DFT results

According to PBE, tetragonal ordered Sn0.5Si0.5C [P-4m2] ((001)-plane biaxial strain: +1.6%) has a static k value of 12.8.
At the PBEsol level, hexagonal ordered Zr2In0.5Al0.5N [P-6m2] ((0001)-plane biaxial strain: -1%) shows a relative change in the (0001) interplanar spacing of 0.849 %.